Task: estimate the DFT-r2SCAN result for substitutional B on the As site (B(As)) in Al8SbAs7 in F-43m (ordered compound, not a random alloy, Wyckoff site 4b, 4 × Al at d_avg = 2.48 Å) (remark: this charge state isn't settled).
Answer: boron Bader net charge at a total defect charge of 0 -2.02 e